Calculated properties

Task: estimate the DFT-r2SCAN result for an O atom (bonded to 4 In at 2.14 to 2.43 Å) in In-Ga-Zn oxide (amorphous, 10:1:1 metal atomic ratio) (melt-quench model no. 6, without defects) (remark: such values missed their lab check; a learned potential made the glass; the sign means little, as η is near 1).
Answer: nuclear quadrupole coupling constant C_Q of ¹⁷O -3.08 MHz and asymmetry parameter of the nuclear quadrupole interaction 0.90